Calculated properties

At the PBE0-D3(BJ) on r2SCAN+rVV10 geometries level, the reaction Si-O + NH3 → Si-NH2 + H-O of one molecule with one Si-O bond in low-k organosilicate glass (SiCOH) with a 1:3 CH3:Si ratio (Si30C10O55H30 supercell) (one representative site, d(Si–O) = 1.61 Å, ∠Si–O–Si = 132°, attacked Si bound to 4 O, leaving O to 2 Si) (remark: not checked against measurements; the glass is a bond-switching model) shows an E(pre-reaction complex) − E(empty glass) − E(free molecule) of -0.32 eV.

According to rev-vdW-DF2 on r2SCAN+rVV10 geometries, the reaction Si-OH + HCl → Si-Cl + H2O of one molecule with one Si-OH bond in amorphous SiO2 with one OH group per six Si atoms (Si36O75H6 model) (one typical bond, r(Si–O) = 1.62 Å, CN(attacked Si) = 4 O, CN(leaving O) = 1 H + 1 Si, θ at O = 114° relative to the bond) (remark: not checked against measurements; the glass is a bond-switching model) has an E(pre-reaction complex) − E(empty glass) − E(free molecule) of -0.45 eV.

At the PBE0-D3(BJ) on r2SCAN+rVV10 geometries level, the reaction Si-CH3 + H2S → Si-SH + CH4 of one molecule with one Si-CH3 bond in OSG network (SiCOH) of composition Si27C18O45H54 with 1.5 silicon atoms per CH3 group (for one 1.84 Å Si–C bond selected for low product energy, attacked Si coordinated by 3 O and 1 C, leaving C by 3 H and 1 Si, at 110°, 111° and 111° to the breaking bond) (remark: not checked against measurements; the glass is a bond-switching model) shows an E(pre-reaction complex) − E(empty glass) − E(free molecule) of -0.40 eV.

According to PBE0-D3(BJ) on r2SCAN+rVV10 geometries, the reaction B-C + NH3 → B-NH2 + H-C of one molecule with one B-C bond in SiBCN (amorphous, 8 at% H, model formula Si28B24N54C8H10) (at one 1.64 Å bond picked for a low transition state and for a low product, with the attacked B bonded to 1 N and 2 C, and the leaving C to 2 B and 2 Si at angles of 91°, 117° and 121° to the bond) (remark: not checked against measurements; the glass is a bond-switching model; this glass's gap and easiest reactions may be those of defects) has an E(pre-reaction complex) − E(empty glass) − E(free molecule) of -1.49 eV.

At the PBE0-D3(BJ) on r2SCAN+rVV10 geometries level, the reaction Si-O + HF → Si-F + H-O of one molecule with one Si-O bond in Si2N2O in the amorphous state (scission of a representative 1.61 Å bond, with 3 O and 1 N around the attacked silicon and 2 Si subtending 122° at the leaving oxygen) (remark: not checked against measurements; a learned potential made the glass) shows an E(pre-reaction complex) − E(empty glass) − E(free molecule) of -0.24 eV.

According to r2SCAN on r2SCAN+rVV10 geometries, the reaction Si-CH3 + HCl → Si-Cl + CH4 of one molecule with one Si-CH3 bond in amorphous organosilicate dielectric (SiCOH) containing one -CH3 group per silicon atom (simulated as Si22C22O33H66) (for one 1.85 Å Si–C bond selected for low product energy, attacked Si coordinated by 2 O and 2 C, leaving C by 3 H and 1 Si, at 110°, 111° and 112° to the breaking bond) (remark: not checked against measurements; the glass is a bond-switching model) has an E(pre-reaction complex) − E(empty glass) − E(free molecule) of 0.27 eV.

According to r2SCAN+rVV10, the reaction Si-H + NH3 → Si-NH2 + H2 of one molecule with one Si-H bond in hydrogenated amorphous silicon carbon nitride (SiCN:H) with 39 at.% H (model composition Si36N22C28H54) (at one 1.49 Å bond picked for a low product, with the attacked Si bonded to 1 H, 2 N and 1 C, and the leaving H to 1 Si) (remark: not checked against measurements; the glass is a bond-switching model) has an E(pre-reaction complex) − E(empty glass) − E(free molecule) of -0.32 eV.

According to rev-vdW-DF2 on r2SCAN+rVV10 geometries, the reaction Si-N + HF → Si-F + H-N of one molecule with one Si-N bond in hydrogenated amorphous silicon carbon nitride (SiCN:H) with 21 at.% H (model composition Si46N32C26H28) (one typical 1.73 Å Si–N bond, bonded neighbours: 2 N and 2 C for the target Si, 3 Si for the outgoing N, whose back-bonds lie at 121° and 122° to the bond) (remark: not checked against measurements; the glass is a bond-switching model; this glass's gap and easiest reactions may be those of defects) has an E(pre-reaction complex) − E(empty glass) − E(free molecule) of -0.30 eV.

According to r2SCAN+rVV10, the reaction Si-O + H2 → Si-H + H-O of one molecule with one Si-O bond in organosilicate glass (SiCOH) with 25% of its bridges as Si-CH2-Si (Si32C16O48H32 model) (scission of a representative 1.62 Å bond, with 3 O and 1 C around the attacked silicon and 2 Si subtending 138° at the leaving oxygen) (remark: not checked against measurements; the glass is a bond-switching model) has an E(pre-reaction complex) − E(empty glass) − E(free molecule) of -0.02 eV.

At the r2SCAN on r2SCAN+rVV10 geometries level, the reaction Si-N + H2 → Si-H + H-N of one molecule with one Si-N bond in SiOCN (amorphous, 11 at% H, model formula Si40O40N18C10H14) (at one 1.74 Å bond picked for a low transition state, with the attacked Si bonded to 1 O, 1 N and 2 C, and the leaving N to 1 H and 2 Si at angles of 113° and 121° to the bond) (remark: not checked against measurements; the glass is a bond-switching model) shows an E(pre-reaction complex) − E(empty glass) − E(free molecule) of -0.04 eV.

At the r2SCAN on r2SCAN+rVV10 geometries level, the reaction Si-O + NH3 → Si-NH2 + H-O of one molecule with one Si-O bond in B/P co-doped amorphous silica (3 B and 2 P per 14 Si, Si28B6P4O75 supercell) (for a single site chosen for its low-energy transition state, bond length 1.63 Å, the Si under attack bound to 4 O and the departing O to 1 P and 1 Si at 151° to that bond) (remark: not checked against measurements; the glass is a bond-switching model) shows an E(pre-reaction complex) − E(empty glass) − E(free molecule) of -0.30 eV.

According to r2SCAN+rVV10, the reaction Sr-O + H2O → Sr-OH + H-O of one molecule with one Sr-O bond in SrTiO3 in the amorphous state (site: one bond selected for low TS energy, length: 2.63 Å, attacked Sr neighbours: 7 O, leaving O neighbours: 1 Ti + 3 Sr, angles to the bond at O: 90°, 118°, 145°) (remark: not checked against measurements; a learned potential made the glass; other bonds change too; the search is unsure in glasses with a metal) has an E(pre-reaction complex) − E(empty glass) − E(free molecule) of -1.12 eV.

At the r2SCAN+rVV10 level, the reaction Ti-O + H2 → Ti-H + H-O of one molecule with one Ti-O bond in TiO2 in the amorphous state (for one 2.22 Å Ti–O linkage taken as typical, its attacked Ti having 6 bonds to O and its outgoing O bridging 4 Ti at 101°, 109° and 141° to the linkage) (remark: not checked against measurements; a learned potential made the glass; the search is unsure in glasses with a metal; includes a lasting rearrangement of the glass) shows an E(pre-reaction complex) − E(empty glass) − E(free molecule) of 0.20 eV.

At the PBE0-D3(BJ) on r2SCAN+rVV10 geometries level, the reaction Si-O + NH3 → Si-NH2 + H-O of one molecule with one Si-O bond in Si42C10O64 model of amorphous silicon oxycarbide containing 9 at.% carbon and no hydrogen (one representative site, d(Si–O) = 1.61 Å, ∠Si–O–Si = 122°, attacked Si bound to 4 O, leaving O to 2 Si) (remark: not checked against measurements; the glass is a bond-switching model) shows an E(pre-reaction complex) − E(empty glass) − E(free molecule) of -0.44 eV.

At the r2SCAN on r2SCAN+rVV10 geometries level, the reaction Al-O + H2O → Al-OH + H-O of one molecule with one Al-O bond in HfAl2O5 in the amorphous state (single site chosen for a low-energy TS and product: bond length 1.73 Å, Al under attack bound to 4 O, departing O bound to 3 Al with angles of 116° and 125° to that bond) (remark: not checked against measurements; a learned potential made the glass; the search is unsure in glasses with a metal) shows an E(pre-reaction complex) − E(empty glass) − E(free molecule) of 0.25 eV.

According to rev-vdW-DF2 on r2SCAN+rVV10 geometries, the reaction Si-Si + NH3 → Si-NH2 + H-Si of one molecule with one Si-Si bond in non-crystalline SiC hydrogenated to 42 at.% H (cell formula Si40C44H60) (one representative reaction site, Si(a)–Si(b) = 2.21 Å, attacked Si(a) bonded to 1 H, 2 C, 1 Si, leaving Si(b) bonded to 3 C, 1 Si, ∠Si(a)–Si(b)–X = 88°, 100°, 115°) (remark: not checked against measurements; the glass is a bond-switching model) has an E(pre-reaction complex) − E(empty glass) − E(free molecule) of 0.01 eV.

At the r2SCAN+rVV10 level, the reaction Zn-O + H2O → Zn-OH + H-O of one molecule with one Zn-O bond in amorphous Zn2SiO4 (at one 2.07 Å bond picked as typical, with the attacked Zn bonded to 5 O, and the leaving O to 1 Si and 3 Zn at angles of 96°, 117° and 121° to the bond) (remark: not checked against measurements; a learned potential made the glass; other bonds change too; the search is unsure in glasses with a metal) shows an E(pre-reaction complex) − E(empty glass) − E(free molecule) of 0.48 eV.

According to PBE0-D3(BJ) on r2SCAN+rVV10 geometries, the reaction Ge-S + HF → Ge-F + H-S of one molecule with one Ge-S bond in GeS2 in the amorphous state (one representative site, d(Ge–S) = 2.26 Å, ∠Ge–S–Ge = 82°, attacked Ge bound to 4 S, leaving S to 2 Ge) (remark: not checked against measurements; a learned potential made the glass) has an E(pre-reaction complex) − E(empty glass) − E(free molecule) of 0.11 eV.

At the rev-vdW-DF2 on r2SCAN+rVV10 geometries level, the reaction Mg-O + H2O → Mg-OH + H-O of one molecule with one Mg-O bond in amorphous MgAl2O4 (at one 2.27 Å bond picked for a low transition state, with the attacked Mg bonded to 5 O, and the leaving O to 2 Al and 2 Mg at angles of 86°, 89° and 127° to the bond) (remark: not checked against measurements; a learned potential made the glass; other bonds change too; the search is unsure in glasses with a metal) shows an E(pre-reaction complex) − E(empty glass) − E(free molecule) of -0.31 eV.

According to r2SCAN on r2SCAN+rVV10 geometries, the reaction Hf-O + H2 → Hf-H + H-O of one molecule with one Hf-O bond in amorphous HfO2 (at one 2.2 Å bond picked as typical, with the attacked Hf bonded to 8 O, and the leaving O to 3 Hf at angles of 103° and 144° to the bond) (remark: not checked against measurements; a learned potential made the glass; the search is unsure in glasses with a metal) has an E(pre-reaction complex) − E(empty glass) − E(free molecule) of 0.51 eV.

According to PBE0-D3(BJ) on r2SCAN+rVV10 geometries, the reaction Ga-O + H2 → Ga-H + H-O of one molecule with one Ga-O bond in amorphous InGaZnO4 (at one 2.01 Å bond picked as typical, with the attacked Ga bonded to 5 O, and the leaving O to 2 Ga and 2 Zn at angles of 89°, 106° and 126° to the bond) (remark: not checked against measurements; a learned potential made the glass; other bonds change too; the search is unsure in glasses with a metal) has an E(pre-reaction complex) − E(empty glass) − E(free molecule) of 1.81 eV.

According to r2SCAN on r2SCAN+rVV10 geometries, the reaction Si-O + H2O → Si-OH + H-O of one molecule with one Si-O bond in MgSiO3 in the amorphous state (attack at Si with 4 O nearest neighbors, breaking a typical 1.62 Å bond to O, which has 1 Si and 2 Mg neighbors and bond angles of 98° and 130° with that bond) (remark: not checked against measurements; a learned potential made the glass; other bonds change too; the search is unsure in glasses with a metal) has an E(pre-reaction complex) − E(empty glass) − E(free molecule) of -0.96 eV.

According to r2SCAN on r2SCAN+rVV10 geometries, the reaction Si-O + HF → Si-F + H-O of one molecule with one Si-O bond in densified amorphous SiO2 (at one 1.63 Å bond picked as typical, with the attacked Si bonded to 4 O, and the leaving O to 2 Si at an angle of 131° to the bond) (remark: not checked against measurements; the glass is a bond-switching model) has an E(pre-reaction complex) − E(empty glass) − E(free molecule) of -0.24 eV.

According to PBE0-D3(BJ) on r2SCAN+rVV10 geometries, the reaction B-N + H2 → B-H + H-N of one molecule with one B-N bond in amorphous sp²-bonded BN (at one 1.51 Å bond picked for a low transition state and for a low product, with the attacked B bonded to 3 N, and the leaving N to 3 B at angles of 105° and 135° to the bond) (remark: not checked against measurements; the glass is a bond-switching model) has an E(pre-reaction complex) − E(empty glass) − E(free molecule) of 0.06 eV.